Calculated properties

crystal, symmetry, case, method, calculated Eg [eV], experiment
Sn2SSe, P21/m, "sheet, 2 layers", rev-vdW-DF2, 0.77, -
AlB2-type TiB2 (11-20), "P6/mmm, No. 191", 6.0 Å slab, LDA, 0.00, "bulk TiB2 (P6/mmm): band gap = 0 eV (a metal, no gap)"